Computed values

1. CoGe2TeO6 in Fm-3m, no. 225: GGA-PBE (remark: doubtful) energy of formation -0.54 eV per atom
2. LuWAs3 in R-3c, at 4 GPa: GGA-PBEsol lattice constant a 7.135 Å, lattice constant c 13.57 Å, density 9.718 g/cm³, mean distance to the nearest neighbour 2.539 Å, shortest distance from As to its first shell of neighbours 2.480 Å, longest distance from As to its first shell of neighbours 2.776 Å